DFT results

Within r²SCAN + SOC, Bi2Cu2O2SeS (space group P4mm) (remark: The undoped crystal's own electrons and holes change the coefficient by 10 μV/K or more up to 10¹⁸ per cm³ at 300 K, up to 10¹⁹ at 600 K and up to 10²⁰ at 900 K, and the second set's often at heavier doping and lower temperature too. Those values, of which some even have their sign reversed, hang on the gap, and on giving electrons and holes the same relaxation time. r2SCAN usually makes a gap too narrow. HSE06 gives these bands a gap of 0.82 eV) is found to have a Seebeck coefficient Sa of the undoped material at 300 K of -224 μV/K, a Seebeck coefficient Sa of the undoped material at 600 K of -164 μV/K, a Seebeck coefficient Sa of the undoped material at 900 K of -145 μV/K, a thermopower S (undoped, c direction, 300 K) of -348 μV/K, a thermopower S (undoped, c direction, 600 K) of -146 μV/K and a thermopower S (undoped, c direction, 900 K) of -123 μV/K.

Within r2SCAN meta-GGA, Mg30CdZnO32 (space group P4/mmm) (at 300 K) is found to have an ω at 50% κph accumulation of 67 cm^-1 and an ω at 90% κph accumulation of 286 cm^-1.

Li2BaSiS4 (space group I-42m) (at 600 kelvin) was studied in r2SCAN meta-GGA, where its cubic anharmonic force as a percentage of the harmonic force at classical thermal displacements equals 24, its four-phonon share of heat-carrying phonon scattering in per cent equals 12 and its tunnelling contribution as a percentage of thermal conductivity equals 13.

ZnBe2Te3 (space group Cc) was studied in r2SCAN meta-GGA, where its rms vibrational amplitude of Te in the a direction at 298 K equals 0.088 Å, its root-mean-square displacement of tellurium atoms along b at 298 K equals 0.088 Å and its rms displacement of Te along c at 298 K equals 0.089 Å.

BiCrGeO6 (space group P4_2nm) (at 300 kelvin) was studied in r²SCAN+U, where its cubic anharmonic force as a percentage of the harmonic force at classical thermal displacements equals 13, its four-phonon share of heat-carrying phonon scattering in per cent equals 3 and its tunnelling contribution as a percentage of thermal conductivity equals 2.

CaYCuS3 (space group Cmcm) was studied in r2SCAN meta-GGA, where its position of the strongest infrared absorption band equals 217 cm^-1, its intensity of the strongest IR band equals 885 km/mol, its summed IR intensity ΣI_IR equals 2540 km/mol and its max. polar LO freq. equals 334 cm^-1.

Within r2SCAN meta-GGA, LaCuW2O8 (space group P-1) is found to have an energy above hull (E_hull) of 13 meV atom⁻¹, a cohesive energy Ec of 6.34 eV atom⁻¹, a density of 7.10 g/cm3 and a ΔEf with SOC of -2.459 eV atom⁻¹.

BaAu2SnS4 (space group C2221) (at 300 K) was studied in r²SCAN+rVV10, where its median heat-carrier speed in the least thermally conductive direction equals 0.97 km s⁻¹ and its median heat-carrier lifetime in the least thermally conductive direction equals 23 ps.

LiFeSiO4 (space group Pc) was studied in r²SCAN+U and HSE06, where its position of the strongest infrared absorption band equals 876 cm^-1, its intensity of the strongest IR band equals 1063 km/mol, its summed IR intensity ΣI_IR equals 4834 km/mol and its max. polar LO freq. equals 1025 cm^-1.

Holes in SrAl2Si2O8 (space group P-3c1) was studied in HSE06 + SOC, where its S (600 K, doping 1e+18 cm⁻³) equals 759 μV/K, its S (600 K, doping 1e+19 cm⁻³) equals 560 μV/K, its S (600 K, doping 1e+20 cm⁻³) equals 363 μV/K and its S (600 K, doping 1e+21 cm⁻³) equals 171 μV/K.

FeAsO4 (space group P-1) was studied in r²SCAN+U, where its cV(298 K) equals 0.550 J/(g K).

Within r2SCAN meta-GGA, L10 FePt (space group P4/mmm) (at 300 K) (remark: metallic, and in good metals electrons carry most of the heat; the lattice part leaves out scattering by electrons, so may be too high) is found to have an electronic thermal conductivity at 300 K from the Wiedemann–Franz law (PBEsol) of 190 W/m·K, a phononic part of the thermal conductivity for heat flow along the crystallographic a axis of 9.8 W/m·K, a b-axis lattice thermal conductivity of 9.8 W/m·K and a LTC along the c-axis of 6.2 W/m·K.

Within r²SCAN + SOC, cinnabar-type mercury(II) telluride (remark: The undoped crystal's own electrons and holes change the coefficient by 10 μV/K or more up to 10¹⁸ per cm³ at 600 K and up to 10¹⁹ at 900 K, and the second set's often at heavier doping and lower temperature too. Those values, of which some even have their sign reversed, hang on the gap, and on giving electrons and holes the same relaxation time. r2SCAN usually makes a gap too narrow. HSE06 gives these bands a gap of 0.89 eV) is found to have a ni at 600 K of 1.2e+17 cm⁻³ and a ni at 900 K of 2.1e+18 cm⁻³.

Within r²SCAN + SOC, AgZn2AlTe4 (space group I-42m) is found to have an a-axis electrical conductivity per relaxation time σ/τ of the undoped material at 900 K of 0.00055 ×10¹⁸ per Ω m s and a c-axis electrical conductivity per relaxation time σ/τ of the undoped material at 900 K of 0.00054 ×10¹⁸ per Ω m s.

InTaO4 (space group Pnc2) was studied in r2SCAN meta-GGA, where its effective LO phonon energy ħω_LO equals 75 meV.

Within r2SCAN meta-GGA, RbHB2P2O9 (space group P2_1/c) is found to have a phonon free energy at 50 K of 118 meV atom⁻¹, a phonon free energy at 100 K of 117 meV atom⁻¹, a phonon free energy at 200 K of 109 meV atom⁻¹, a phonon free energy at 298 K of 97 meV atom⁻¹, a phonon free energy at 600 K of 34 meV atom⁻¹ and a phonon free energy at 1000 K of -98 meV atom⁻¹.